DFT results

compound & space group & theory & electronic DOS at the Fermi energy [per eV per atom] \\
\hline
Ag6CrF12 & R-3 & r²SCAN & 0.28 \\
m = 4 monophosphate tungsten bronze W$_2$O$_4$(PO$_4$) & - & r2SCAN+U & 0.066 \\
Mg6ZnGa5 & Cmmm & r²SCAN & 0.33 \\
Ti$_6$RuSn$_2$ & P$\bar{6}$2m, hexagonal & r²SCAN & 0.99 \\
CePdGeH & P4/nmm, tetragonal & r²SCAN & 0.61 \\
Rb$_6$Mn$_3$Br$_{14}$ & P3, trigonal & r2SCAN+U+rVV10 & 0.27 \\
NaTl & P6$_3$/mmc, hexagonal & r²SCAN & 0.17 \\
BaAg$_2$In$_4$ & Cmmm, orthorhombic & r²SCAN & 0.34 \\
NbRu2Pt & P4/mmm & r²SCAN & 0.69 \\
Tl2CdMoF6 & Fm-3m & r2SCAN+U & 0.15 \\
BaAuGe$_3$ & I4mm, tetragonal & r²SCAN & 0.23 \\
LiLaSn$_2$ & Cmcm, orthorhombic & r²SCAN & 0.26 \\
Y4CoIn3 & P4/mmm & r²SCAN & 0.36 \\
NiPd3Ga2 & Ibam & r²SCAN & 0.44 \\
Hf2GaSb3 & P-4m2 & r²SCAN & 0.34 \\
HoGa$_3$ & R$\bar{3}$m, rhombohedral & r²SCAN & 0.33 \\
Sr2Ca3Si4 & P21/c & r²SCAN & 0.76 \\
TiAuGa & P6$_3$/mmc, hexagonal & r²SCAN & 0.55 \\
CuTi$_4$N$_2$S & P$\bar{6}$m2, hexagonal & r²SCAN & 0.60 \\
InSn2S4 & Cmmm & r²SCAN & 0.26 \\
Gd$_2$YMg$_3$Rh$_2$Pd & Amm2, orthorhombic & r²SCAN & 0.67 \\
YIr$_3$Al$_2$ & P6/mmm, hexagonal & r²SCAN & 0.51 \\
Ti$_2$Pd$_3$Al & Cmmm, orthorhombic & r²SCAN & 0.70 \\
Pd$_6$Pt$_2$Ge & P$\bar{1}$, triclinic & r²SCAN & 1.14 \\
NiPdO & P4/mmm, tetragonal & r²SCAN & 0.40 \\
B2 TmAu & - & r²SCAN & 0.46 \\
Mn6NiGaN2 & Fm-3m & r²SCAN & 0.28 \\
GaSn$_2$Bi & R3m, rhombohedral & r2SCAN+rVV10 & 0.43 \\
ScCoAl & Pnma, orthorhombic & r²SCAN & 0.48 \\
Fr4Rb3F8 & C2/m & r²SCAN & 0.63 \\
TiTaSe & P4/nmm & r2SCAN+rVV10 & 0.55 \\
Sr$_8$TlIn$_2$ & C2/m, monoclinic & r²SCAN & 0.30 \\